Simulation summary

monoclinic hafnia (P21/c), O-site S, oxygen site having 3 hafnium neighbours, mean distance 2.08 Å, excess of spin-up over spin-down worth 1 μB at charge +1 and 0 μB at charge 0 by r²SCAN (remark: it has rearranged away from the named sites; one charge is never the lowest (negative U); the host also self-traps holes; such barriers missed their lab check, and real ones can be far lower) -> classical capture barrier from the configuration-coordinate curves (hole capture at charge 0) 0.00 eV, Marcus capture barrier (hole capture at charge 0) 0.01 eV
monoclinic zirconium dioxide (P21/c), Zr-site Ru, total spin moment of 0 μB in the -2 charge state and 1 μB in the -3 charge state by DD-r2SCAN (remark: a lower electronic state was found; one charge is never the lowest (negative U); one vibration describes it poorly; from an extrapolated curve; such barriers missed their lab check, and real ones can be far lower) -> classical capture barrier from the configuration-coordinate curves (electron capture at charge -2) 0.75 eV, Marcus capture barrier (electron capture at charge -2) 0.30 eV